DFT results

formula & case & method & remark & lowest chromium–carboxyl oxygen Wiberg bond order & greatest Wiberg BO of any Cr–O(carboxy) bond & Wiberg bond order between Cr and coordinated water \\
\hline
[Cr(C$_2$O$_4$)$_2$(H$_2$O)$_2$]- in aqueous media & octahedral, quartet, ligand bound by 4 carboxyl O; ligand, in any protonation state: oxalate & ωB97M-V/SMD//B3LYP-D4 with no outer waters & a structure keeps a stray imaginary mode & 0.41 & 0.44 & 0.28 \\